First-principles data

| Crystal | Case | Method | Remark | Result |
|---|---|---|---|---|
| non-crystalline Zr2Al2O7 | reaction Al-O + H2O → Al-OH + H-O of one molecule with one Al-O bond, at one 1.79 Å bond picked for a low product, with the attacked Al bonded to 4 O, and the leaving O to 2 Al and 1 Zr at angles of 112° and 135° to the bond | PBE0-D3(BJ) on r²SCAN+rVV10 geometries | a learned potential made the glass | calculated Γ-point band gap of the cell before the molecule is introduced 6.10 eV |
| non-crystalline GeS2 | reaction Ge-S + H2O → Ge-OH + H-S of one molecule with one Ge-S bond, at one 2.15 Å bond picked for a low transition state, with the attacked Ge bonded to 3 S, and the leaving S to 2 Ge at an angle of 105° to the bond | PBE0-D3(BJ) on r²SCAN+rVV10 geometries | a learned potential made the glass | calculated Γ-point band gap of the cell before the molecule is introduced 2.79 eV; calculated zone-centre energy gap of the cell before the neighbouring molecule reacts 3.19 eV |
| silicon-rich hydrogenated amorphous silicon nitride (SiN:H) with 13% H (modelled as Si52N56H16) | reaction Si-N + H2O → Si-OH + H-N of one molecule with one Si-N bond, at one 1.71 Å bond picked as typical, with the attacked Si bonded to 4 N, and the leaving N to 3 Si at angles of 105° and 117° to the bond | PBE0-D3(BJ) on r²SCAN+rVV10 geometries | the glass is a bond-switching model; the attacked bond doesn't fully break | calculated Eg (Γ point, TS) 3.92 eV; calculated band gap Eg of the simulation cell (Γ point, product) 3.99 eV |
| amorphous HfAl2O5 | reaction Hf-O + HF → Hf-F + H-O of one molecule with one Hf-O bond, at one 2.12 Å bond picked as typical, with the attacked Hf bonded to 8 O, and the leaving O to 3 Hf at angles of 90° and 95° to the bond | PBE0-D3(BJ) on r²SCAN+rVV10 geometries | a learned potential made the glass; the molecule falls apart with no barrier | calculated band gap Eg of the simulation cell (Γ point, product) 6.25 eV |
| porous OSG (SiCOH) with CH3/Si = 2/3 (Si27C18O45H54 cell) | reaction Si-O + HCl → Si-Cl + H-O of one molecule with one Si-O bond, at one 1.64 Å bond picked for a low transition state, with the attacked Si bonded to 3 O and 1 C, and the leaving O to 2 Si at an angle of 133° to the bond | r²SCAN+rVV10 | the glass is a bond-switching model | calculated Γ-point band gap of the cell before the molecule is introduced 6.22 eV; calculated zone-centre energy gap of the cell before the neighbouring molecule reacts 6.23 eV; calculated band gap Eg of the simulation cell (Γ point, product) 6.22 eV |
| amorphous SiN:H network in which H makes up 20% of the atoms (Si44N62H26 cell) | reaction Si-H + NH3 → Si-NH2 + H2 of one molecule with one Si-H bond, at one 1.48 Å bond picked as typical, with the attacked Si bonded to H at 1.48, N at 1.71, N at 1.75 and N at 1.75 Å, and the leaving H to 1 Si | PBE0-D3(BJ) on r²SCAN+rVV10 geometries | the glass is a bond-switching model; the highest of 2 saddles | calculated Eg (Γ point, TS) 5.24 eV |
| amorphous MgAl2O4 | reaction Al-O + H2O → Al-OH + H-O of one molecule with one Al-O bond, at one 1.75 Å bond picked for a low product, with the attacked Al bonded to 4 O, and the leaving O to 2 Al and 1 Mg at angles of 96° and 132° to the bond | PBE0-D3(BJ) on r²SCAN+rVV10 geometries | a learned potential made the glass; the molecule falls apart with no barrier; the attacked bond doesn't fully break | calculated band gap Eg of the simulation cell (Γ point, product) 6.19 eV |
| non-crystalline Na2Si2O5 | reaction Na-O + H2O → Na-OH + H-O of one molecule with one Na-O bond, at one 2.23 Å bond picked as typical, with the attacked Na bonded to 5 O, and the leaving O to 1 Si and 3 Na at angles of 97°, 97° and 134° to the bond | PBE0-D3(BJ) on r²SCAN+rVV10 geometries | a learned potential made the glass | calculated Γ-point band gap of the cell before the molecule is introduced 6.20 eV; calculated zone-centre energy gap of the cell before the neighbouring molecule reacts 6.28 eV |
| amorphous SiO2 with one OH group per six Si atoms (Si36O75H6 model) | reaction Si-OH + HF → Si-F + H2O of one molecule with one Si-OH bond, at one 1.62 Å bond picked for a low transition state, with the attacked Si bonded to 4 O, and the leaving O to 1 H and 1 Si at an angle of 118° to the bond | PBE0-D3(BJ) on r²SCAN+rVV10 geometries | the glass is a bond-switching model; the highest of 2 saddles | calculated Eg (Γ point, TS) 8.19 eV |
| phosphosilicate glass with one P to eight Si (modelled as Si32P4O74) | reaction P-O + HF → P-F + H-O of one molecule with one P-O bond, at one 1.59 Å bond picked for a low product, with the attacked P bonded to 4 O, and the leaving O to 2 P at an angle of 132° to the bond | PBE0-D3(BJ) on r²SCAN+rVV10 geometries | the glass is a bond-switching model; the highest of 2 saddles; the H passes by way of another atom; a higher saddle may lie on the way | calculated Eg (Γ point, TS) 7.01 eV |
| a-SiCN:H with 21 at.% H (modeled as Si46N32C26H28) | reaction Si-H + NH3 → Si-NH2 + H2 of one molecule with one Si-H bond, at one 1.49 Å bond picked for a low transition state, with the attacked Si bonded to 1 H and 3 N, and the leaving H to 1 Si | r²SCAN+rVV10 | the glass is a bond-switching model; this glass's gap and easiest reactions may be those of defects | calculated Γ-point band gap of the cell before the molecule is introduced 1.75 eV; calculated zone-centre energy gap of the cell before the neighbouring molecule reacts 1.77 eV; calculated band gap Eg of the simulation cell (Γ point, product) 1.73 eV |
| non-crystalline Si4O5N2 | reaction Si-N + NH3 → Si-NH2 + H-N of one molecule with one Si-N bond, at one 1.71 Å bond picked as typical, with the attacked Si bonded to 1 O and 3 N, and the leaving N to 3 Si at angles of 113° and 119° to the bond | PBE0-D3(BJ) on r²SCAN+rVV10 geometries | a learned potential made the glass; the attacked bond doesn't fully break | calculated Eg (Γ point, TS) 5.95 eV; calculated band gap Eg of the simulation cell (Γ point, product) 5.63 eV |
| non-crystalline Al2O3 | reaction Al-O + HBr → Al-Br + H-O of one molecule with one Al-O bond, at one 1.88 Å bond picked for a low transition state, with the attacked Al bonded to 5 O, and the leaving O to 3 Al at angles of 94° and 131° to the bond | PBE0-D3(BJ) on r²SCAN+rVV10 geometries | a learned potential made the glass | calculated Γ-point band gap of the cell before the molecule is introduced 6.23 eV |
| non-crystalline Si2N2O | reaction Si-O + H2 → Si-H + H-O of one molecule with one Si-O bond, at one 1.63 Å bond picked for a low transition state, with the attacked Si bonded to 3 O and 1 N, and the leaving O to 2 Si at an angle of 120° to the bond | PBE0-D3(BJ) on r²SCAN+rVV10 geometries | a learned potential made the glass | calculated Γ-point band gap of the cell before the molecule is introduced 5.91 eV; calculated zone-centre energy gap of the cell before the neighbouring molecule reacts 5.95 eV |
| non-crystalline Ta2O5 | reaction Ta-O + HF → Ta-F + H-O of one molecule with one Ta-O bond, at one 1.89 Å bond picked for a low product, with the attacked Ta bonded to 6 O, and the leaving O to 2 Ta at an angle of 151° to the bond | PBE0-D3(BJ) on r²SCAN+rVV10 geometries | a learned potential made the glass; the molecule splits at another bond first; the attacked bond doesn't fully break | calculated band gap Eg of the simulation cell (Γ point, product) 5.47 eV |
| non-crystalline Zn2SiO4 | reaction Si-O + HF → Si-F + H-O of one molecule with one Si-O bond, at one 1.61 Å bond picked as typical, with the attacked Si bonded to 4 O, and the leaving O to 1 Si and 2 Zn at angles of 130° and 139° to the bond | r²SCAN+rVV10 | a learned potential made the glass | calculated Γ-point band gap of the cell before the molecule is introduced 2.75 eV |
| amorphous ZrSiO4 | reaction Si-O + H2O → Si-OH + H-O of one molecule with one Si-O bond, at one 1.64 Å bond picked for a low transition state, with the attacked Si bonded to 4 O, and the leaving O to 1 Si and 2 Zr at angles of 100° and 137° to the bond | PBE0-D3(BJ) on r²SCAN+rVV10 geometries | a learned potential made the glass | calculated Γ-point band gap of the cell before the molecule is introduced 6.17 eV; calculated zone-centre energy gap of the cell before the neighbouring molecule reacts 6.16 eV |
| amorphous SiO2 of low density | reaction Si-O + H2O → Si-OH + H-O of one molecule with one Si-O bond, at one 1.63 Å bond picked as typical, with the attacked Si bonded to 4 O, and the leaving O to 2 Si at an angle of 136° to the bond | PBE0-D3(BJ) on r²SCAN+rVV10 geometries | the glass is a bond-switching model | calculated Γ-point band gap of the cell before the molecule is introduced 8.32 eV; calculated zone-centre energy gap of the cell before the neighbouring molecule reacts 8.03 eV; calculated Eg (Γ point, TS) 7.85 eV; calculated band gap Eg of the simulation cell (Γ point, product) 8.15 eV |
| hydrogenated amorphous silicon, with 10% H (modelled as H12Si108) | reaction Si-Si + H2O → Si-OH + H-Si of one molecule with one Si-Si bond, at one 2.35 Å bond picked as typical, with the attacked Si bonded to 4 Si, and the leaving Si to 4 Si at angles of 98°, 100° and 102° to the bond | PBE0-D3(BJ) on r²SCAN+rVV10 geometries | a learned potential made the glass; the highest of 3 saddles | calculated Eg (Γ point, TS) 1.94 eV |
| amorphous sp²-BN | reaction B-N + HF → B-F + H-N of one molecule with one B-N bond, at one 1.44 Å bond picked as typical, with the attacked B bonded to 3 N, and the leaving N to 3 B at angles of 104° and 120° to the bond | PBE0-D3(BJ) on r²SCAN+rVV10 geometries | the glass is a bond-switching model; the molecule falls apart with no barrier | calculated band gap Eg of the simulation cell (Γ point, product) 4.50 eV |
| non-crystalline AlN | reaction Al-N + NH3 → Al-NH2 + H-N of one molecule with one Al-N bond, at one 2.06 Å bond picked as typical, with the attacked Al bonded to 4 N, and the leaving N to 5 Al at angles of 90°, 96°, 110° and 154° to the bond | PBE0-D3(BJ) on r²SCAN+rVV10 geometries | a learned potential made the glass; the molecule falls apart with no barrier | calculated band gap Eg of the simulation cell (Γ point, product) 4.37 eV |
| amorphous Si3N4 | reaction Si-N + HF → Si-F + H-N of one molecule with one Si-N bond, at one 1.74 Å bond picked as typical, with the attacked Si bonded to 4 N, and the leaving N to 3 Si at angles of 93° and 145° to the bond | PBE0-D3(BJ) on r²SCAN+rVV10 geometries | a learned potential made the glass; the molecule splits at another bond first; the attacked bond doesn't fully break | calculated band gap Eg of the simulation cell (Γ point, product) 5.31 eV |
| amorphous InGaZnO4 | reaction Zn-O + HF → Zn-F + H-O of one molecule with one Zn-O bond, at one 2.08 Å bond picked as typical, with the attacked Zn bonded to 5 O, and the leaving O to 3 Zn and 1 In at angles of 86°, 110° and 116° to the bond | PBE0-D3(BJ) on r²SCAN+rVV10 geometries | a learned potential made the glass | calculated Γ-point band gap of the cell before the molecule is introduced 3.24 eV |
| hydrogenated amorphous silicon carbonitride (SiCN:H) with 39% H (modelled as Si36N22C28H54) | reaction Si-N + HBr → Si-Br + H-N of one molecule with one Si-N bond, at one 1.77 Å bond picked as typical, with the attacked Si bonded to 3 N and 1 C, and the leaving N to 3 Si at angles of 118° and 122° to the bond | r²SCAN+rVV10 | the glass is a bond-switching model; the molecule is no longer intact at the start | calculated zone-centre energy gap of the cell before the neighbouring molecule reacts 3.90 eV |
| amorphous HfO2 | reaction Hf-O + CH3OH → Hf-OCH3 + H-O of one molecule with one Hf-O bond, at one 2.4 Å bond picked for a low transition state, with the attacked Hf bonded to 6 O, and the leaving O to 4 Hf at angles of 88°, 122° and 132° to the bond | r²SCAN+rVV10 | a learned potential made the glass; the attacked bond doesn't fully break | calculated Eg (Γ point, TS) 4.52 eV; calculated band gap Eg of the simulation cell (Γ point, product) 4.41 eV |
| non-crystalline Al3O3N | reaction Al-N + H2O → Al-OH + H-N of one molecule with one Al-N bond, at one 1.87 Å bond picked for a low transition state, with the attacked Al bonded to 3 O and 1 N, and the leaving N to 4 Al at angles of 87°, 116° and 129° to the bond | PBE0-D3(BJ) on r²SCAN+rVV10 geometries | a learned potential made the glass | calculated Γ-point band gap of the cell before the molecule is introduced 5.61 eV; calculated zone-centre energy gap of the cell before the neighbouring molecule reacts 5.54 eV |
| non-crystalline MgSiO3 | reaction Si-O + NH3 → Si-NH2 + H-O of one molecule with one Si-O bond, at one 1.62 Å bond picked as typical, with the attacked Si bonded to 4 O, and the leaving O to 1 Si and 3 Mg at angles of 80°, 128° and 139° to the bond | PBE0-D3(BJ) on r²SCAN+rVV10 geometries | a learned potential made the glass | calculated Γ-point band gap of the cell before the molecule is introduced 6.13 eV; calculated zone-centre energy gap of the cell before the neighbouring molecule reacts 5.88 eV; calculated band gap Eg of the simulation cell (Γ point, product) 6.14 eV |
| amorphous SiOCN network in which 11% of the atoms are hydrogen (simulation cell Si40O40N18C10H14) | reaction Si-N + HF → Si-F + H-N of one molecule with one Si-N bond, at one 1.73 Å bond picked for a low transition state, with the attacked Si bonded to 3 O and 1 N, and the leaving N to 1 H and 2 Si at angles of 116° and 116° to the bond | PBE0-D3(BJ) on r²SCAN+rVV10 geometries | the glass is a bond-switching model; the highest of 2 saddles | calculated Eg (Γ point, TS) 6.08 eV |
| amorphous SiBCN network in which 8% of the atoms are hydrogen (simulation cell Si28B24N54C8H10) | reaction Si-N + H2O → Si-OH + H-N of one molecule with one Si-N bond, at one 1.74 Å bond picked as typical, with the attacked Si bonded to 4 N, and the leaving N to 1 B and 2 Si at angles of 116° and 121° to the bond | r²SCAN+rVV10 | the glass is a bond-switching model; this glass's gap and easiest reactions may be those of defects | calculated Γ-point band gap of the cell before the molecule is introduced 2.74 eV; calculated zone-centre energy gap of the cell before the neighbouring molecule reacts 2.73 eV |
| amorphous silicon oxycarbide with 9% C and no H (modelled as Si42C10O64) | reaction Si-C + H2O → Si-OH + H-C of one molecule with one Si-C bond, at one 1.98 Å bond picked for a low product, with the attacked Si bonded to 3 O and 1 C, and the leaving C to 4 Si at angles of 108°, 108° and 120° to the bond | r²SCAN+rVV10 | the glass is a bond-switching model | calculated Γ-point band gap of the cell before the molecule is introduced 5.06 eV; calculated zone-centre energy gap of the cell before the neighbouring molecule reacts 5.14 eV; calculated band gap Eg of the simulation cell (Γ point, product) 5.28 eV |
| organosilicate glass (SiCOH) with CH3/Si = 1 (Si22C22O33H66 model) | reaction Si-O + H2 → Si-H + H-O of one molecule with one Si-O bond, at one 1.63 Å bond picked as typical, with the attacked Si bonded to 3 O and 1 C, and the leaving O to 2 Si at an angle of 133° to the bond | PBE0-D3(BJ) on r²SCAN+rVV10 geometries | the glass is a bond-switching model | calculated Γ-point band gap of the cell before the molecule is introduced 7.60 eV; calculated zone-centre energy gap of the cell before the neighbouring molecule reacts 7.65 eV; calculated Eg (Γ point, TS) 6.72 eV; calculated band gap Eg of the simulation cell (Γ point, product) 7.61 eV |
| non-crystalline ZrO2 | reaction Zr-O + H2 → Zr-H + H-O of one molecule with one Zr-O bond, at one 2.16 Å bond picked for a low product, with the attacked Zr bonded to 6 O, and the leaving O to 3 Zr at angles of 101° and 102° to the bond | PBE0-D3(BJ) on r²SCAN+rVV10 geometries | a learned potential made the glass; the attacked bond doesn't fully break | calculated Eg (Γ point, TS) 5.77 eV; calculated band gap Eg of the simulation cell (Γ point, product) 5.42 eV |